Computed values

A (110) slab of Ca-Ag compound Ca$_{5}$Ag (space group P4/mmm) (8.0 Å slab) was studied in r2SCAN, where its E$_{vac}$ − E$_{F}$ equals 2.80 eV.
A slab cut parallel to the (001) plane of Hf-Ag compound HfAg (with a thickness of about 13 Å) was studied in PBEsol, where its E$_{vac}$ − E$_{F}$ equals 4.28 eV.
Within r2SCAN, the (0001) surface of TaNi3 (space group R-3m) (12.8 Å film) is found to have an E$_{vac}$ − E$_{F}$ of 5.04 eV.
Within r2SCAN, a (001) slab of Au-Sn compound Au$_{8}$Sn (space group I4/mmm) (4.1 Å slab) is found to have an E$_{vac}$ − E$_{F}$ of 5.07 eV.